DFT results

Within DFT-PBEsol, a (010) slab of ordered WGe₀.₅Si₁.₅ (space group Immm) (film thickness 4.0 Å) is found to have an E_vac − EF of 4.52 eV.